Simulation summary

crystal & symmetry & functional & remark & formation enthalpy [eV per atom] \\
\hline
cubic MgLaRh$_{4}$ & F$\bar{4}$3m & r²SCAN+rVV10 & - & -0.45 \\
tetragonal Ba$_{2}$FeO$_{2}$F$_{2}$ & I4/mmm & r²SCAN & - & -2.95 \\
orthorhombic Cs$_{4}$Mg$_{2}$Cd$_{2}$AsP$_{3}$ & Fmm2 & r²SCAN & - & -0.65 \\
cubic K$_{2}$NbAsO$_{6}$ & Fm$\bar{3}$m & r²SCAN & - & -2.15 \\
cubic Ta$_{3}$Ru & Pm$\bar{3}$n & r²SCAN+SOC & - & -0.30 \\
tetragonal NaMnSe$_{2}$ & I$\bar{4}$m2 & vdW-DF-cx & doubtful: it includes the strain energy of another functional's geometry & -0.54 \\
cubic HfCu$_{3}$ & Pm$\bar{3}$m & HSE06 & - & 0.19 \\
tetragonal Pt$_{4}$Pd$_{3}$Si & I4/mmm & SevenNet-0 (machine-learned potential) & - & -0.24 \\
monoclinic Na$_{2}$In$_{3}$Br$_{5}$ & C2/m & GAM & - & -1.10 \\
Au2Ga2Sn & P-3m1 & SCAN+rVV10 & - & -0.22 \\
orthorhombic Mg$_{2}$HgZnTeSe$_{3}$ & Pmm2 & r²SCAN+D3(BJ) & doubtful: it includes the strain energy of another functional's geometry & -0.89 \\
tetragonal NbPd$_{6}$Sn & P4/mmm & r²SCAN+SOC & - & -0.45 \\
AgAlSe2 & R-3m & HSE06 & - & -0.64 \\
CdHgZn3Se5 & Imm2 & PET-OMAD-S (machine-learned potential) & - & -0.54 \\
monoclinic HgZn$_{2}$CdTe$_{4}$ & Pm & PBEsol+D3(BJ) & doubtful: it includes the strain energy of another functional's geometry & -0.22 \\
hexagonal IrZnGa & P$\bar{6}$2m & LAK & doubtful: it includes the strain energy of another functional's geometry & -0.35 \\